Simulation summary

Diffusion of the Ga_Nb-Vac_Nb complex in body-centered cubic niobium (path: the lowest for long-range travel) was studied in PBEsol (remark: an unconfirmed saddle; this method missed its lab check), where its lowest principal value of the saddle's elastic dipole less the ground state's orientation average (positive if it expands the crystal) equals -0.5 eV, its middle principal value of the saddle's elastic dipole less the ground state's orientation average (positive if it expands the crystal) equals 3.4 eV and its highest principal value of the saddle's elastic dipole less the ground state's orientation average (positive if it expands the crystal) equals 3.4 eV.
Within ωB97M-V//ωB97X-D3(BJ), the gas-phase dissociation SiHI → SiH + I (remark: not checked against measurements) is found to have a bond dissociation energy at 0 K of 2.98 eV.
P_Ga in monoclinic gallium oxide (charge +2, at a 4-fold site of Ga, Cs symmetry, local vibrational mode: the highest of 4) was studied in PBEsol at r2SCAN's lattice (remark: its lab check passed, but had no case like this), where its harmonic wavenumber equals 982 cm-1.
Within TASK on r2SCAN+rVV10 geometries, Ta-substituted 2H-MoTe2 (P63/mmc, 12.5% of the Mo sublattice, 1.6×10²¹ dopants/cm³) (bulk layered crystal, periodic array of neutral dopants, at the undoped r2SCAN+rVV10 lattice, no spin-orbit coupling) (remark: not checked against measurements) is found to have a shift of the valence band edge on doping (aligned at the host's cores) of 0.151 eV, a spectral weight kept by the valence band edge of 91 %, a share of the valence band edge on Ta of 8.3 %, a spin splitting of the valence band edge (minority minus majority) of 0.046 eV, a shift of the conduction band edge on doping (aligned at the host's cores) of 0.084 eV and a spectral weight kept by the conduction band edge of 91 %.
an isolated Ru adatom on Rh(111) under 1.5% biaxial compressive strain was studied in PBEsol, where its distance to the nearest Rh atom (at the easiest hop's saddle) equals 2.34 Å, its height above the clean surface's outermost atom (at the easiest hop's saddle) equals 1.88 Å, its Bader charge (at the easiest hop's saddle) equals 0.21 e and its magnitude of its Hirshfeld spin moment (at the easiest hop's saddle) equals 1.80 μB.
the reaction Mo(N(CH3)2)4* + H* → Mo(N(CH3)2)3* + HN(CH3)2* on Mo(110) precovered with 11.4 H per nm² (1.75 nm² cell) was studied in rev-vdW-DF2 (remark: this method missed its lab check on clean surfaces' barriers), where its activation barrier from the separately adsorbed reactants equals 1.39 eV.
Within LC-ωPBE-D3(BJ)/SMD//B3LYP-D4, aqueous-phase silicon–oxygen bond scission by HF in silicon oxynitride modeled as the Si(OSiH3)2(NH2)-OSiH3 cluster (3 further explicit waters, etchant at 1 mol/L, associative path) (remark: this method missed its lab check; the vibrations don't confirm a saddle) is found to have a Gibbs energy of the fourth transition state relative to the separated reactants (Si-O breaks, 25 °C) of 13.0 kJ/mol.
an isolated pair of neutral Mg and Ag atoms (lowest electronic state found, relative to the separate atoms) was studied in scalar-relativistic MP2 (remark: not checked against measurements), where its interaction energy (1.8 Å apart) equals 2.377 eV, its interaction energy (2 Å apart) equals 0.385 eV, its interaction energy (2.2 Å apart) equals -0.487 eV and its interaction energy (2.4 Å apart) equals -0.786 eV.
An O atom (neighbours Ga at 1.83 Å (which has 4 O), Zn at 2.04 Å (4 O), In at 2.13 Å (5 O), Zn at 2.32 Å (4 O); 2.01 Å from the defect) at an O vacancy (charge +2; the missing O was bonded to 1 In, 1 Ga and 2 Zn; nearest metals Zn at 1.9 Å, In at 2.4 Å, Zn at 2.8 Å, Ga at 2.8 Å and Ga at 3.6 Å) in amorphous indium gallium zinc oxide with an atomic ratio of In:Ga:Zn = 2:1:1 was studied in r2SCAN ΔSCF (remark: not checked against measurements; a learned potential made the glass; includes a lasting rearrangement of the glass; without the cell's charged background, about 0.2 eV higher per unit of positive charge), where its core-level O 1s binding-energy shift (relative to its element's mean in the defect-free film) equals 0.84 eV.
Within r2SCAN ΔSCF, an O atom (of a hydroxyl; neighbours Ga at 2.00 Å (which has 4 O), In at 2.05 Å (6 O); H at 0.979 Å; 0.98 Å from the defect) at interstitial H (charge -1; as a hydroxyl; nearest metals Ga at 2.5 Å, In at 2.6 Å, Ga at 2.7 Å, Ga at 3.0 Å and Ga at 3.1 Å) in In-Ga-O in the amorphous phase (In:Ga at. ratio 1:5) (remark: a learned potential made the glass; metals trap two of the electrons, and in HSE06 such forms are almost never as stable as charge +1; without the cell's charged background, about 0.2 eV higher per unit of positive charge) is found to have a core-level O 1s binding-energy shift (relative to its element's mean in the defect-free film) of 0.22 eV.
RuCl2(CO)2 adsorbed on Al-terminated RuAl(100) was studied in r2SCAN+rVV10//rev-vdW-DF2 (remark: the same calculation in rev-vdW-DF2 missed its lab check), where its formation energy (against Ru(s), CH4(g), H2O(g), HCl(g) and H2(g)) equals -0.10 eV.
Within RPBE//rev-vdW-DF2, *CH2CH2CHC → *CHCH2CHC + *H over Ru(0001) is found to have an activation barrier from the adsorbed reactant of 0.43 eV.